| Compound | Space group | Case | Functional | Remark | Result |
|---|---|---|---|---|---|
| K6MnCl8 | No. 225 | - | PBEsol | - | bulk modulus B 18 GPa |
| TiSSe | P3m1 | sheet, 3 layers | vdW-DF2 | - | electronic density of states near the Fermi level (within about 0.2 eV) 0.215 states/eV per atom |
| CdBe3S3Se | No. 156 | - | MS2 | - | calculated widest gap in the density of states around E_F 2.485 eV; calculated energy gap between occupied and unoccupied states 2.485 eV |
| CsAg3Cl4 | Pm-3m | - | PBEsol | - | bulk modulus B 34 GPa |
| TiVO4 | No. 30 | - | SCAN | doubtful: it includes the strain energy of another functional's geometry | formation energy -3.0 eV/atom |
| InGaSe2 | No. 164 | 2D form, 1 monolayer | HSE06@PBE | doubtful | ionisation energy 6.3 eV |
| InGaAlSb3 | No. 44 | neutral Sb interstitial, 30 atoms/cell | PBEsol | doubtful | M_tot per cell 0.163 μB; maximum site-projected spin moment 0.016 μB |
| CdCl2 | No. 166 | 2D form, 2L | LDA | - | energy of cleavage 0.2 J/m² |